First-principles data

When ordered Sn0.25Ge0.25Si0.5 in I-42d, no. 122 is calculated with DFT-r2SCAN, the field gradient Vzz (Si) is -0.12 ×10²¹ V/m² and the field gradient's asymmetry (Si) is 0.82.
We ran DFT-r2SCAN on MgCo5Ga4 in P4/mmm and found that its elastic constant (C11) is 215 GPa, its elastic constant (C12) is 93.2 GPa, its elastic constant (C13) is 83.7 GPa, its elastic constant (C33) is 221 GPa, its elastic constant (C44) is 113 GPa and its elastic constant (C66) is 117 GPa.
We ran DFT-HSE06 on Pd4AgO8 in C2/m, no. 12 and found that its calculated band gap is 0.14 eV.
When Y6CSe5 in C2/m, no. 12 is calculated with DFT-r2SCAN, the mean Bader charge (Y) is 1.72 e, the mean Bader charge (C) is -2.52 e and the mean Bader charge (Se) is -1.56 e.
We ran DFT-r2SCAN on YSc2Rh in Pnma and found that its formation energy is -0.53 eV/atom.
When SnBaS2 in Pmn2_1, no. 31 is calculated with r²SCAN+SOC, the valence spin splitting is 0.00 meV and the conduction spin splitting is 26 meV.
When TbK2IO6 in Fm-3m, no. 225 is calculated with DFT-r2SCAN, the mean Bader charge (K) is 0.85 e, the mean Bader charge (Tb) is 2.25 e, the mean Bader charge (I) is 3.72 e and the mean Bader charge (O) is -1.28 e.
We ran DFT-r2SCAN on Ir5W3 in Cmmm, no. 65 and found that its colour CIELAB (L*) is 83, its colour CIELAB (a*) is 1, its colour CIELAB (b*) is 2 and its colour CIELAB (C*) is 3.
We ran DFT-r2SCAN on ZnHf4N3 in P63/mmc and found that its nearest neighbours (Hf–N) is 2.23 Å and its nearest neighbours (Zn–Hf) is 2.88 Å.
We ran DFT-r2SCAN on BiRuAsO in P4/nmm, no. 129 and found that its colour CIELAB (L*) is 74, its colour CIELAB (a*) is -1, its colour CIELAB (b*) is 4 and its colour CIELAB (C*) is 4.
We ran r²SCAN+U on Co2TeO3 in C2/c and found that its sizes of spin moments (with spin-orbit coupling, Co) is 2.44 μB.
When Sb2SeSI2 in Pm is calculated with r²SCAN+rVV10 shifted to the HSE06 gap, the calculated onset above band gap is 0.40 eV, the onset of direct absorption at 10 per μm is 2.46 eV, the direct absorption at 589 nm is 0.41 per μm and the efficiency of an ideal solar cell 0.5 μm thick by direct absorption is 17.0 %.
When AlZnPt2Co2Ti2 in P-4m2, no. 115 is calculated with DFT-r2SCAN, the mean interband ε2 from 800 to 2500 nm is 16.
When K3Mg2NpS6 in C2/m is calculated with DFT-r2SCAN, the electron effective mass is 7.30 m_e.
We ran DFT-r2SCAN on IrMn3Ge in P2_13, no. 198 and found that its shear modulus is 65.1 GPa, its Young's modulus is 168 GPa, its Poisson ratio is 0.29, its density is 9.76 g/cm³, its hydrostatic bulk modulus is 136 GPa and its universal anisotropy index is 0.04.
We ran DFT-r2SCAN on Ga3Hf5 in P6_3/mcm, no. 193 and found that its reflectance (450 nm) is 49 %, its reflectance (550 nm) is 59 %, its reflectance (633 nm) is 53 % and its reflectance (650 nm) is 53 %.
We ran r²SCAN+U+rVV10 on CsPb2TiCl8 in P-1 and found that its field gradient Vzz (Cs) is 3.71 ×10²¹ V/m², its field gradient's asymmetry (Cs) is 0.88, its quadrupole coupling size (Cs) is 0.308 MHz, its highest NQR line (Cs) is 0.060 MHz, its field gradient Vzz (Pb) is -13.9 ×10²¹ V/m² and its field gradient's asymmetry (Pb) is 0.47.
When BaNaP3O9 in P2_12_12_1, no. 19 is calculated with r²SCAN+SOC, the valence spin splitting is 1 meV and the conduction spin splitting is 0.00 meV.
When RhAc4O7 in C2/m, no. 12 is calculated with DFT-HSE06, the sizes of the largest moments within atomic spheres (Rh) is 0.66 μB.
We ran DFT-r2SCAN on Au2Pd6Y in P4_2/mnm, no. 136 and found that its states at the Fermi level per eV per atom of its element (Y 4d) is 0.23, its states at the Fermi level per eV per atom of its element (Pd 4d) is 0.36 and its states at the Fermi level per eV per atom of its element (Au 5d) is 0.084.
We ran DFT-HSE06 on V4KO8 in C2/m, no. 12 and found that its calculated band gap is 1.33 eV.
We ran r²SCAN+rVV10 on CsCeTeS in P-6m2 and found that its electron density of states mass is 5.1 m_e, its effective density of conduction states at 300 K is 2.8e+20 per cm³, its distance to the next conduction band of its spin is 0.00 eV, its hole density of states mass is 26 m_e, its effective density of valence states at 300 K is 3.2e+21 per cm³ and its distance to the next valence band of its spin is 0.00 eV.
When FeMn3KO8 in Cm, no. 8 is calculated with r²SCAN+U, the energy above hull is 0.0 meV/atom and the density is 4.60 g/cm³.
When Sn4Ir3NiMg2 in P-4m2, no. 115 is calculated with DFT-r2SCAN (remark: metallic, and in good metals electrons carry most of the heat), the bulk over shear modulus is 6.82, the longitudinal sound speed is 3.78 km/s, the transverse sound speed is 1.32 km/s, the mean sound speed is 1.51 km/s, the Debye temperature is 165 K and the minimum lattice thermal conductivity is 0.49 W/(m K).